Calculated properties

PBEsol+DMFT gives wolframite-type NiMoO4 (uniaxial [100] strain of +2.4%, laterally clamped) (remark: not the ground state) a largest lasting moment of a d shell in the paramagnet of 1.848 μB and a largest instantaneous moment of a d shell of 1.895 μB.
PBEsol+DMFT gives Ti3Zn2Ga in Cmmm a largest lasting moment of a d shell in the paramagnet of 0.389 μB, a largest instantaneous moment of a d shell of 1.728 μB and a mass enhancement of the quasiparticles of 1.431.
PBEsol+DMFT gives CuRuCo4Ni4 in P2/m a largest lasting moment of a d shell in the paramagnet of 0.932 μB, a largest instantaneous moment of a d shell of 1.662 μB and a mass enhancement of the quasiparticles of 2.258.
PBEsol+DMFT gives Pt2RhAl in P4/mmm a largest lasting moment of a d shell in the paramagnet of 0.082 μB, a largest instantaneous moment of a d shell of 1.209 μB and a mass enhancement of the quasiparticles of 1.068.
PBEsol+DMFT predicts that TiNbWN3 in P-6 has a largest lasting moment of a d shell in the paramagnet of 0.010 μB, a largest instantaneous moment of a d shell of 1.573 μB and a mass enhancement of the quasiparticles of 1.106.
PBEsol+DMFT gives MnPdNi2 in C2/m a largest lasting moment of a d shell in the paramagnet of 3.741 μB and a largest instantaneous moment of a d shell of 3.862 μB.
PBEsol+DMFT gives TiAgZn2 in Fm-3m (keeping the ZrAgZn2 lattice) a largest lasting moment of a d shell in the paramagnet of 0.564 μB, a largest instantaneous moment of a d shell of 1.908 μB and a mass enhancement of the quasiparticles of 1.435.
PBEsol+DMFT predicts that RuIrGa2 in P4/mmm has a largest lasting moment of a d shell in the paramagnet of 0.036 μB, a largest instantaneous moment of a d shell of 1.421 μB and a mass enhancement of the quasiparticles of 1.079.